1. unsupported w-ZnO(0001) film (P6_3mc, 7 cation layers), 2×2 periodicity with 2 × (OH⁻ on the positive-polarization face + H⁺ on the negative-polarization face), Be_Zn doping of 1 per 36 Å² cell in the outermost cation layer at the positive-polarization face: r2SCAN+rVV10 (remark: this method missed its lab check) E(Be at site) − E(Be at mid-film), negative if favorable -0.185 eV per Be